Computed values

1. V4AuAsN2 in P-6m2, (11-20) surface, 6.0 Å film: r2SCAN meta-GGA computed bandgap 0.00 eV